r²SCAN predicts that an O atom (bonded to 2 In and 2 Ga; 2.93 Å from the defect) at interstitial H (charge -1; as a hydroxyl; nearest metals Ga at 2.6 Å, Ga at 2.7 Å, In at 2.9 Å, Ga at 3.0 Å and Ga at 3.4 Å) in amorphous InGaZnO4 (remark: not checked against measurements; a learned potential made the glass; metals trap two of the electrons, and in HSE06 such forms are almost never as stable as charge +1; includes a lasting rearrangement of the glass; without the cell's charged background, about 0.2 eV higher per unit of positive charge; with the core hole its sign may differ) has an initial-state ΔBE(O 1s) vs. the O mean in the defect-free film of 0.63 eV and an initial-state contribution to the O 1s binding energy shift, referenced to the same atom with no defect present of 0.03 eV.

r²SCAN gives an O atom (bonded to 3 In; to 4 In without the defect; 2.84 Å from the defect) at an O vacancy holding one H (charge +1; as H on metal; the missing O was bonded to 2 In and 1 Zn; nearest metals Zn at 1.9 Å, In at 2.2 Å, In at 2.6 Å, Zn at 2.7 Å and In at 3.3 Å) in a-InZnO (In:Zn = 5:1) (remark: not checked against measurements; a learned potential made the glass; includes a lasting rearrangement of the glass; without the cell's charged background, about 0.2 eV higher per unit of positive charge; with the core hole its sign may differ) an initial-state ΔBE(O 1s) vs. the O mean in the defect-free film of -0.47 eV and an initial-state contribution to the O 1s binding energy shift, referenced to the same atom with no defect present of -0.21 eV.

GGA-PBEsol gives the band of the Hf-O stretch of OH bonded to Hf and O (mixed with the skeletal bend at O bonded to Hf and O; one mode per cell) at the reacting site after the step O-HfCl3* + H2O2 → O-HfCl2(OOH)* + HCl (earlier: HfCl4 binds at O-H and loses Cl as HCl) on α-cristobalite SiO2(101) with 4.9 single silanols per nm² (1.6 nm² cell) (remark: such values missed their lab check in r2SCAN+rVV10; the product may have lower forms; less sure, as it couples to atoms that were held) a harmonic frequency ω of 315 cm^-1.

r²SCAN+rVV10 predicts that a shorted Hf0.5Zr0.5O2-based FeCAP (Pca21 phase, (111) orientation) with Pt(111) electrodes (6 cation planes thick, ordered alloy, fcc Pt strained to fit the film, abrupt single-domain model, polarization counted from cubic fluorite, polarized from bottom to top, with one O vacancy just under cation plane 6 from the bottom (by its place in the cubic fluorite), on a site that is threefold in the bulk, one per 45 Å², neutral cell) (remark: not checked against measurements; an electrode reconstructed; the vacancy moved to another sort of site, and these values are for that one) has a formation energy of a vacancy with respect to O2 at 0 K, without correction of 2.88 eV, a defect-induced Bader electron gain of the bottom electrode's own atoms of 0.01 and an excess Bader electron count due to the defect, summed over the top electrode's own atoms of 0.92.

rev-vdW-DF2 gives the reaction SiH3CH3* → CH3* + SiH3* on Si-terminated Mo3Si(110) precovered with 3.0 CO per nm² (1.35 nm² cell) (remark: this method missed its lab check on clean surfaces' barriers) a forward activation barrier from the adsorbed reactant of 0.87 eV, an E_a of the reverse step, with the products adsorbed apart as the reference of 0.78 eV, an apparent activation barrier, referenced to the gas-phase reactant of -0.53 eV and a ΔE_a,app (covered − clean), with gas-phase reference states of 0.01 eV.

PBEsol on r²SCAN+rVV10 geometries predicts that a free-standing (100) film of 6 cation layers cut from β (C2/m) Ga2O3 (indexed on a 12.2 × 3.0 × 5.8 Å cell, 2×1 cell, bare, doped with 2 Mg for Ga and 1 O vacancy per 35 Å² cell, dopants in the outermost cation layer) (remark: the same calculation in r2SCAN+rVV10 missed its lab check) has an E_seg relative to the middle of the film (negative means favorable) of -0.273 eV per Mg.

HSE06 on r²SCAN geometries gives the O atom (of those within 4 Å) whose 1s level changes most at an O vacancy (charge +2) in amorphous phase of In-Ga-Zn-O with 1:3:6 cation stoichiometry (remark: such values missed their lab check; a learned potential made the glass; some sites aren't minima in HSE06; most sites include a lasting rearrangement of the glass) a mean magnitude of the ¹⁷O quadrupolar coupling constant C_Q over 37 sites of 3.63 MHz, a lower end of the range of ¹⁷O C_Q magnitudes across 37 sites of 1.57 MHz, a max abs(C_Q) of ¹⁷O over 37 sites of 6.48 MHz, a site-to-site variation in the absolute ¹⁷O quadrupole coupling constant C_Q (1σ, 37 sites) of 1.38 MHz, a site-averaged magnitude of C_Q for ¹⁷O coordinated to 2 Ga and 1 Zn (4 sites) of 5.28 MHz and a site-averaged magnitude of C_Q for ¹⁷O coordinated to 2 Ga and 2 Zn (3 sites) of 3.53 MHz.

HSE06 ΔSCF on r²SCAN+rVV10 geometries predicts that an O atom (in C4H13AlNO; bonded to H and Al; accepting an H bond from O) of the adsorbed product of the step O-AlH2(NEtMe2)* + H2O → O-AlH(OH)(NEtMe2)* + H2 (earlier: AlH3(NEtMe2) binds at O-H and loses H as H2) on hydroxylated alpha-phase Al2O3 (0001) with 15.3 × 10¹⁴ bridging OH groups per cm² (0.73 nm⁻² coverage) (remark: its lab check passed, but had no case like this; the product may have lower forms) has an O 1s core ionization energy (relative to the vacuum level of the surface with no adsorbate, calibrated using one experimental peak) of 534.77 eV and an O 1s core-level shift with respect to the substrate line of 0.61 eV.

GGA-PBEsol gives wz-GaN:Be,Zr with 25% Be and 25% Zr as percentages of all cation sites (zero stress, one Ga24Be12Zr12N48 special quasirandom structure (SQS)) (remark: not checked against measurements) an a of 3.231 Å and a c-axis lattice constant of 4.996 Å.

GGA-PBEsol predicts that B atoms dispersed at random in the lattice interstices of Co [P63/mmc] (6.2 for every 100 sites of the host lattice, starting from ferromagnetic order) (remark: many defects may have changed form on relaxing; not fully relaxed) has a magnetic moment magnitude averaged over atoms of 1.41 Bohr magnetons and a maximum absolute atomic magnetic moment of 1.68 Bohr magnetons.

HSE gives interstitial Ir in wurtzite GaN [P63mc] (charge +2, spin 1/2, about Cs symmetry, nucleus: Ga with 4 N at 1.95 to 1.97 Å, 3.64 Å from the atom with the most spin) (remark: this charge is never the stable one) a ⁶⁹Ga quadrupolar coupling constant C_Q of -6.98 MHz, a η_EFG of 0.32 and a Voronoi spin population of the atom of 0.000 electrons.

optB86b-vdW on r²SCAN geometries gives Re hopping between interstitial positions in Mo1 Si2 [I4/mmm] (remark: not checked against measurements) a barrier to migration parallel to the (001) plane of 1.29 eV, an E_m (3D) of 2.01 eV, a ΔE (true interstitial − most stable form, on a host atom's site) of 0.08 eV and an interstitial migration energy E_m along a path that never takes a substitutional site of 1.21 eV.

HSE predicts that interstitial H near the interface of HfO2/SiO2 on Si(001) (1.3 Å into the amorphous SiO2 from interface 1, the upper (001) face of Si against SiO2, bonded to 1 Si at charge +1, bonded to 1 Si at charge -1, Fermi level at the VBM of Si, against H2 molecules) (remark: one site in one model; not checked against measurements) has a formation energy, charge state -1 of 1.30 eV.

DLPNO-CCSD(T)/CBS//B3LYP-D4 plus ωB97M-V/SMD solvation with no outer waters gives the binding of C6H6O2 to aqueous [Sb(OH)6]⁻, giving [Sb(C6H4O2)(OH)4]⁻ with release of 2 H2O (ligand, in any protonation state: catecholate) (remark: not checked against measurements, and ωB97M-V/SMD's mean absolute error on binding constants is 9.3 log units) a decimal logarithm of the equilibrium constant K at 25 °C of 8.1.

rev-vdW-DF2//r²SCAN+rVV10 gives EtSH adsorbed on bare monoclinic ZrO2(001) (coverage 0.93 per nm², intact) (remark: not checked against measurements; the surface is metastable, as it has a lower form; at best metastable, as a reacted form is lower in r2SCAN+rVV10) an E_ads (negative for stable adsorption) of -1.04 eV.

r²SCAN+rVV10 predicts that the reaction O(g) → O(surface) on initially bare Ta(110), after adsorbing 26.1 O per nm² (0.92 nm² cell) (remark: this method missed its lab check; a rebuilt layer, which a real surface needn't reach) has a coverage-averaged reaction energy, 0 → this coverage of -7.45 eV.

r²SCAN-D4/SMD//B3LYP-D4 predicts that aqueous-phase Ta–O bond scission via O-attack of NH2OH on the Ta2O5 model cluster TaO(OH)2-OTaO(OH)2 (3 additional explicit waters, etchant concentration 1 mol/L, via initial coordination of the entering group to the metal) (remark: this method missed its lab check; includes the metal's uptake of water; the metal may hold too few waters; forms with a further bridge, which can be much lower, were left out) has a free energy of the product complex with respect to the isolated reactants at 25 °C of -59.4 kJ mol⁻¹.

HSE06-D3(BJ)//r²SCAN+rVV10 predicts that the reaction TiCl3* → TiCl2* + Cl* (further dissociation; following TiCl4 → TiCl3* + Cl*; the grafted Ti is bonded to two O of the surface) on pristine wurtzite ZnO(10-10) (1.34 nm² supercell) (remark: not checked against measurements) has an energy of the products relative to the reactants of -0.74 eV and a ΔE_r (product at best site found) of -1.09 eV.

r²SCAN on HSE06 geometries predicts that the Mg–Ge complex (Mg_{C}–Ge_{C}) in C [Fd-3m] (charge +1, spin 1/2, about Cs symmetry, nucleus: C with 4 C at 1.48 to 1.57 Å, 1.48 Å from the atom with the most spin, mean of 2 alike) has a Voronoi spin population of the atom of 0.007 electrons.

HSE06 on r²SCAN geometries predicts that cleavage on the (110) plane of SrF2 [Fm-3m] (fluorite-type structure, with a stepped cut in a cell of 4.09 × 11.58 Å) (remark: not checked against measurements) has a relaxed work of separation W_sep for the lowest-energy structure found with r2SCAN (both surfaces combined) of 1.00 J/m2.

HSE06 (partly with r²SCAN force constants) + T-matrix and Boltzmann transport gives Pt in an interstitial position (Pt_{i}) in beta-Si3N4 (neutral defects at 1e20 cm⁻³) (remark: the same calculation in r2SCAN missed its lab check; may not be converged in the phonon mesh; the change in the bonds probably reaches beyond the atoms calculated; this method makes the pure crystal's conductivity far too high) a lattice thermal conductivity perpendicular to the c axis at 300 K of 69.0 W/mK and a κ_ph(300 K) along c of 169 W/mK.

r²SCAN+rVV10 on rev-vdW-DF2 geometries gives an ordered monolayer of the carboxylic acid C7HF5O2 (R-COOH → RCOO* + ½ H2, R = pentafluorophenyl) on clean Cu(100) (coverage 3.94 molecules nm⁻², 2 per surface cell) (remark: not checked against measurements) a per-molecule reaction energy ΔE_r (from the uncoated surface and gaseous reactant, ΔE_r < 0 favorable) of -1.74 eV and a bare-surface work function Φ_0 of 4.66 eV.

HSE predicts that V_O with 2 added H near the a-SiO2/a-InGaZnO4 interface (in the amorphous SiO2, 5.6 Å away from interface 2) (remark: one site in one model; shallow levels aren't counted; the passivant doesn't stay bonded at the defect; includes a wider rearrangement of the stack; its depth differs with its charge) has a stable defect charge from VBM to CBM of amorphous InGaZnO4 of 4 e.

LDA on r²SCAN+rVV10 geometries predicts that a wurtzite Ga0.67Sc0.33N(0001) film sandwiched between Al-terminated RuAl(001) electrodes under short-circuit conditions (RuAl of CsCl structure type constrained to the film's in-plane cell, ordered alloy 8 cationic layers thick with minority cations along zigzag chains, one domain, sharp interfaces) (remark: not checked against measurements) has an out-of-plane electric field in the film (negative when opposite to the polarization) of -0.9 MV/cm.

binary-encounter-Bethe (BEB) theory on Hartree-Fock orbitals with an ωB97M-V threshold gives gaseous InF (name: indium monofluoride) (remark: this method missed its lab check) a maximum total electron-impact ionization cross section of 4.89 Å².

r²SCAN molecular dynamics predicts that the recoil ejection of F from the surface of clean Al(111) surface after addition of 14.5 F/nm² (outward normal impulse on an outermost fluorine atom bound to 1 surface aluminum atom, recoil energy 8.851 eV, one trajectory in a 0.83 nm² simulation cell at 0 K) has a magnetic moment from the spin density inside the F's atomic spheres at a simulation time of 5.89 fs of 0.00 Bohr magnetons, a magnetic moment from the spin density inside the F's atomic spheres at a simulation time of 12.73 fs of 0.00 Bohr magnetons, a magnetic moment from the spin density inside the F's atomic spheres at a simulation time of 19.51 fs of 0.00 Bohr magnetons, a magnetic moment from the spin density inside the F's atomic spheres at a simulation time of 29.21 fs of 0.40 Bohr magnetons, a magnetic moment from the spin density inside the F's atomic spheres at a simulation time of 40.44 fs of 0.48 Bohr magnetons and a magnetic moment from the spin density inside the F's atomic spheres at a simulation time of 52.71 fs of 0.52 Bohr magnetons.

RPBE on r²SCAN geometries gives Pd at a substitutional site (Pd_{W}) in W [Pm-3n] (lowest-energy inequivalent site) (remark: not checked against measurements) a dissolution energy of Pd, referenced to bulk Pd of 0.58 eV.

r²SCAN predicts that an O atom (bonded to 1 In and 2 Ga; to 2 In and 2 Ga without the defect; 2.91 Å from the defect) at interstitial H (charge -1; as a hydroxyl; nearest metals Ga at 2.3 Å, Ga at 2.6 Å, In at 2.6 Å, Ga at 2.6 Å and In at 2.7 Å) in amorphous In-Ga oxide (In:Ga = 1:1) (remark: not checked against measurements; a learned potential made the glass; metals trap two of the electrons, and in HSE06 such forms are almost never as stable as charge +1; includes a lasting rearrangement of the glass; without the cell's charged background, about 0.2 eV higher per unit of positive charge; with the core hole its sign may differ) has an initial-state ΔBE(O 1s) vs. the O mean in the defect-free film of 0.22 eV and an initial-state contribution to the O 1s binding energy shift, referenced to the same atom with no defect present of -0.36 eV.

HSE gives interstitial H near the interface of amorphous Al2O3 on β-Ga2O3(-201) (0.2 Å into the β-Ga2O3 from interface 1, bonded to 1 O at charge +1, bonded to 3 Al at charge -1) (remark: one site in one model; one charge is only metastable; its depth differs with its charge; this method missed its lab check) a trap energy E_T − E_V for the +1/-1 transition, with respect to the a-Al2O3 valence band of 3.78 eV and a (+1/-1) charge transition level below the CBM of amorphous Al2O3 of 1.66 eV.

HSE gives Ir on Hf's site in monoclinic HfO2 [P21/c] (charge -2, spin 1/2, about C1 symmetry, nucleus: Hf with 7 O at 2.04 to 2.30 Å, 3.59 Å from the atom with the most spin) (remark: hardly checked against measurements for such a metal; this charge is never the stable one; the isotropic part lacks core polarization) a principal component of A(¹⁷⁷Hf) with the smallest absolute value of 17.3 MHz, an intermediate-magnitude principal value of the ¹⁷⁷Hf hyperfine tensor of 17.3 MHz and a ¹⁷⁷Hf HFC principal value A_ii (greatest in magnitude) of 21.1 MHz.

HSE06 on r²SCAN+rVV10 geometries predicts that a T-phase (P42/nmc) Hf0.5Zr0.5O2 (001) film with 6 layers of metal ions and vacuum on both sides (1 HF adsorbed on each side of the slab per 26 Å² cell, Hf and Zr on alternating planes, indexed to a 3.6 × 3.6 × 5.2 Å bulk cell) (remark: not checked against measurements; the film left that phase as it relaxed, and what it became depends on the search) has a slab energy in excess of the bulk crystal and free HF at 0 K, divided by the total area of both surfaces of -0.235 J/m2 and an E_rel w.r.t. monoclinic P21/c bulk and HF(g) at 0 K of 61.8 meV per cation.

ωB97M-V/C-PCM//B3LYP-D4 gives the aqueous cleavage of the Si-N bond of Si(OSiH3)(NH2)2-NHSiH3 (a cluster model of silicon oxynitride) by HF with H3PO4 (3 further explicit waters, etchant at 1 mol/L, its parts already together, an alternative to the lowest path found, associative path) (remark: this method missed its lab check; ωB97M-V's Si-N barriers are far below those from measured etch rates) a Gibbs free energy of activation ΔG‡ at 25 °C for the greatest climb from the reactants or any previously reached minimum of 53.8 kJ mol⁻¹.